- Ba2Ir2AgRhB4 (C222): GGA-PBEsol ΔEf -0.25 eV per atom
- RbScPH (P63mc): GGA-PBEsol ΔEf -0.62 eV per atom
- BeZn3S4 (P-43m): PBEsol+D3(BJ) ΔEf -0.93 eV per atom
- Li2HfWO6 (R-3): HSE ΔEf -2.62 eV per atom